Calculated properties

Within G₀W₀@r2SCAN + r2SCAN+rVV10 relaxation energies, a Re dopant on an As site in monoclinic arsenic triselenide (4e site, 3-fold Se coordination, ⟨d⟩ = 2.43 Å) (remark: a lower state may be missing; spin-orbit coupling matters here, and is left out; less sure for a partly filled d or f shell; not converged with the cell's size; not checked against measurements) is found to have a transition level above valence band (0/-1) of 1.39 eV.
Cu on Ga's site next to S on As's site in zinc-blende GaAs (space group F-43m) (in its lowest form at each charge) was studied in r2SCAN, where its transition level above valence band (0/-1) equals 0.17 eV, its pressure coefficient of the transition level's height above the valence band (0/-1) equals -4 meV/GPa and its pressure coefficient of the transition level's depth below the conduction band (0/-1) equals 114 meV/GPa.
Fe at an interstitial site in ceria (CeO2) was studied in DD-RSH-CAM (remark: a lower state may be missing; less sure for a partly filled d or f shell; r2SCAN misplaces the host's 4f levels; an unsure finite-size correction; a charge may not be stable; this method missed its lab check), where its transition level above valence band (+6/+5) equals 0.50 eV and its transition level below conduction band (+6/+5) equals 4.63 eV.
C at an interstitial site in Ge4SeS3 (space group P-1) (ordered phase of the alloy) was studied in r2SCAN+rVV10 with HSE06 band edges (remark: a lower state may be missing; a charge may not be stable), where its transition level above valence band (+2/+1) equals 0.24 eV, its transition level below conduction band (+2/+1) equals 1.38 eV, its transition level above valence band (+1/0) equals 0.44 eV, its transition level below conduction band (+1/0) equals 1.17 eV, its transition level above valence band (0/-1) equals 0.47 eV and its transition level below conduction band (0/-1) equals 1.15 eV.
Within DD-RSH-CAM, a Ru dopant on an Al site in InAl3P4 (space group P-43m) (ordered phase of the alloy) (remark: less sure for a partly filled d or f shell) is found to have a transition level above valence band (+1/0) of 0.95 eV, a transition level below conduction band (+1/0) of 1.59 eV, a transition level above valence band (0/-1) of 1.71 eV and a transition level below conduction band (0/-1) of 0.84 eV.
germanium interstitial in amorphous Zr2Al2O7 (averaged over the lowest-energy site in each cell) was studied in PBEsol on r2SCAN geometries (remark: not checked against measurements; a learned potential made the glass), where its transition level above valence band (+4/+2) equals 1.57 eV and its transition level above valence band (+2/0) equals 2.77 eV.
Si on As's site in Al8SbAs7 (space group F-43m) (an ordered alloy, on the 4b site with 4 Al neighbours at a mean 2.48 Å) was studied in DD-RSH-CAM + a hydrogenic model with r2SCAN's band mass (remark: this method missed its lab check), where its transition level above valence band (0/-1) equals 0.08 eV and its transition level below conduction band (0/-1) equals 1.71 eV.
Within HISS, N at an interstitial site next to substitutional C in diamond cubic silicon (M_tot = 1 μ_B at q = 0, M_tot = 0 μ_B at q = -1) (remark: this method missed its lab check) is found to have a transition level above valence band (0/-1) of 1.31 eV and a transition level below conduction band (0/-1) of 0.12 eV.
K on Al's site in Al4Sb3As (space group P-43m) (an ordered alloy) was studied in HSE06 (remark: spin-orbit coupling matters here, and is left out; a charge may not be stable), where its transition level above valence band (0/-1) equals 0.45 eV and its transition level below conduction band (0/-1) equals 0.98 eV.
Within HSE06, a vacant Zn site next to an Al dopant on a Zn site in InGaZnO4 (IGZO) (space group P2/m) (ordered-cation model, N↑ − N↓ equivalent to 1 μB at q = 0 and 0 μB at q = -1) (remark: one charge is never the lowest (negative U)) is found to have a transition level above valence band (0/-1) of 0.84 eV and a transition level below conduction band (0/-1) of 2.18 eV.
Within DD-r2SCAN, an oxygen divacancy in α-alumina (M_tot = 1 μ_B at q = +1, M_tot = 0 μ_B at q = 0) is found to have a transition level above valence band (+1/0) of 5.58 eV and a transition level below conduction band (+1/0) of 4.57 eV.
Within DD-RSH-CAM, interstitial Ta in rhombohedral BaTiO3 (space group R3m) (remark: a lower state may be missing; spin-orbit coupling matters here, and is left out; less sure for a partly filled d or f shell; an unsure finite-size correction; the guest may have taken a host atom's site; this method missed its lab check) is found to have a transition level above valence band (+5/+4) of 2.01 eV and a transition level below conduction band (+5/+4) of 3.18 eV.
Within rev-vdW-DF2, Al on Sn's site in free-standing monolayer SnO (remark: such values missed their lab check) is found to have a transition level above valence band (+1/0) of 1.98 eV, a transition level below conduction band (+1/0) of 1.06 eV and a transition level relative to the vacuum level (+1/0) of -3.60 eV.
Within G₀W₀@r2SCAN + r2SCAN relaxation energies, Ru at an interstitial site in luzonite Ga3AlAs4 (ordered phase of the alloy) (remark: a lower state may be missing; less sure for a partly filled d or f shell; not converged with the cell's size; not checked against measurements) is found to have a transition level above valence band (+2/+1) of 0.52 eV.
Within HSE06, Al at an interstitial site in 2H-molybdenum ditelluride (remark: a lower state may be missing; may be too deep; this method missed its lab check) is found to have a transition level above valence band (0/-1) of 0.41 eV and a transition level below conduction band (0/-1) of 0.80 eV.
Within HSE06, a Nb dopant on a Hf site next to a C dopant on an O site in baddeleyite-type hafnium oxide (charge-state-specific ground-state geometry) (remark: not checked against measurements) is found to have a transition level above valence band (-1/-2) of 4.97 eV, a pressure coefficient of the transition level's height above the valence band (-1/-2) of 24 meV/GPa and a pressure coefficient of the transition level's depth below the conduction band (-1/-2) of -23 meV/GPa.